Formula & Space group & Case & Functional & Remark & Result \\
\hline
Ba3Sc2WO9 & P-3m1 & neutral O vacancy (next to 2 Sc), 30-atom cell, from the pure elements & LDA & doubtful: it includes the strain energy of another functional's geometry & formation enthalpy 6.46 eV \\
lithium zinc orthophosphate (LiZnPO$_{4}$) & I$\bar{4}$, tetragonal & (100) surface plane, thickness t = 11.8 Å & optB88-vdW & doubtful: it includes the strain energy of another functional's geometry & specific surface energy 0.92 J m⁻² \\
Zr$_{6}$V$_{5}$BiC$_{2}$ & Cm, monoclinic & pair in the close arrangement & PET-OMAD-S (machine-learned potential) & doubtful: the cells may differ in a second way, such as a distortion that only some of them made, so their differences needn't come from the stated change & energy of the pair relative to the two isolated defects 0.135 eV \\
MgHgS$_{2}$ & I$\bar{4}$2d, tetragonal & V$_{\mathrm{Hg}}$[0], 40-atom host supercell & PBEsol & doubtful: the moment doesn't fit the electron count, so bands are partly filled on this k-mesh & net μ$_{spin}$ per cell 1.527 μ_B; maximum local spin moment 0.163 μ_B \\
TiV$_{5}$ & C2/m, monoclinic & Hf$_{\mathrm{Ti}}$, 1-in-4 replacement & r2SCAN & - & lattice constant a 4.360 Å; cell length b 12.77 Å; c 3.039 Å; mean dopant–neighbour distance over the 14 closest atoms 2.893 Å; lattice volume change on a per-atom basis 1.545 % \\
Zn$_{2}$GeSi$_{2}$O$_{8}$ & C2/m, monoclinic & Sb$_{\mathrm{Si}}$, 25% Sb substitution & r2SCAN & - & theoretical largest E$_{g}$ near the Fermi energy 1.905 eV; theoretical energy separation between the highest filled and lowest empty states 0.000 eV \\
Mg$_{4}$GaSn$_{3}$ & P4/mmm, tetragonal & Ga$_{\mathrm{Sn}}$[0] (site 1 of 2), 32-atom host supercell & PBEsol & doubtful & density of states within about 0.4 eV of the Fermi energy 0.434 states/eV per atom \\
RuPdP & F$\bar{4}$3m, cubic & Au$_{\mathrm{Pd}}$, 1-in-8 replacement & PET-OMat-S (machine-learned potential) & - & substitution energy E$_{sub}$ 1.42 eV \\
ScRu$_{2}$CoGa$_{4}$ & R$\bar{3}$m, rhombohedral & (11$\bar{2}$0) surface plane, thickness t = 10.6 Å & r2SCAN & - & WF 4.51 eV \\
Sc$_{2}$Sb$_{2}$SeS & P4mm, tetragonal & - & r2SCAN & - & average volume per atom 22.5 Å^3/atom \\
Co$_{2}$AlSi & Fm$\bar{3}$m, cubic & (110) surface plane, thickness t = 5.9 Å & r2SCAN & doubtful & WF 4.79 eV \\
YGe$_{2}$NbO$_{8}$ & I$\bar{4}$m2, tetragonal & Sb$_{\mathrm{Ge}}$ (site 1 of 2), 1-in-6 replacement & HSE06 & doubtful: it includes the strain energy of another functional's geometry & substitution energy E$_{sub}$ 3.62 eV \\